the Boltzmann equation for a metal (on r2SCAN's electron-phonon coupling, with PBEsol's spin-orbit correction) predicts that HfScN2 (R-3m) (spin-orbit: if heavy) has a r2SCAN electron-phonon resistivity at room temperature, SOC-corrected where applicable of 11.17 uOhm cm, a ρph(300 K) along the best-conducting direction (r2SCAN, SOC-corrected where applicable) of 11.06 uOhm cm, a resistivity anisotropy ρ_max/ρ_min (r2SCAN, with any spin-orbit correction) of 1.01, an electronic mean free path ℓ at room temperature of 9.7 nm, a Drude relaxation time at room temperature (r2SCAN, with any spin-orbit correction) of 9.6 fs and a line resistivity at 8 nm linewidth and 300 K (square cross-section, r2SCAN with any spin-orbit coupling correction) of 25.1 uOhm cm.
the Boltzmann equation for a metal (on r2SCAN's electron-phonon coupling, with PBEsol's spin-orbit correction) gives Mo3Ta (P4/nmm) (spin-orbit: if heavy) a r2SCAN electron-phonon resistivity at room temperature, SOC-corrected where applicable of 5.25 uOhm cm, a ρph(300 K) along the best-conducting direction (r2SCAN, SOC-corrected where applicable) of 4.72 uOhm cm, a resistivity anisotropy ρ_max/ρ_min (r2SCAN, with any spin-orbit correction) of 1.44, an electron mean free path λ at room temperature (r2SCAN, with any SOC correction) of 22.2 nm, a Drude relaxation time at room temperature (r2SCAN, with any spin-orbit correction) of 23.7 fs and a line resistivity at 8 nm linewidth and 300 K (square cross-section, r2SCAN with any spin-orbit coupling correction) of 18.0 uOhm cm.
phonons alone in r2SCAN, at 300 K gives CoNi3Si8 (C2/m) (spin-orbit: if heavy) a r2SCAN electron-phonon resistivity at room temperature, SOC-corrected where applicable of 6.73 uOhm cm and an electron mean free path λ at room temperature (r2SCAN, with any SOC correction) of 36.9 nm.
phonons alone in r2SCAN, at 300 K predicts that In2Cu2Pd5 (Cmcm) (spin-orbit: if heavy) has a r2SCAN electron-phonon resistivity at room temperature, SOC-corrected where applicable of 4.15 uOhm cm and an electron mean free path λ at room temperature (r2SCAN, with any SOC correction) of 31.4 nm.
the Boltzmann equation for a metal (on r2SCAN's electron-phonon coupling, with PBEsol's spin-orbit correction) gives RbAuZn2 (R3m) (spin-orbit: if heavy) a r2SCAN electron-phonon resistivity at room temperature, SOC-corrected where applicable of 15.81 uOhm cm, a phonon-limited resistivity along the most conductive direction at room temperature of 10.97 uOhm cm, a resistivity anisotropy ρ_max/ρ_min of 12.25, an electron mean free path λ at room temperature (r2SCAN, with any SOC correction) of 11.8 nm, a Drude relaxation time at room temperature (r2SCAN, with any spin-orbit correction) of 11.2 fs and a line resistivity at 8 nm linewidth and 300 K (square cross-section, r2SCAN with any spin-orbit coupling correction) of 20.6 uOhm cm.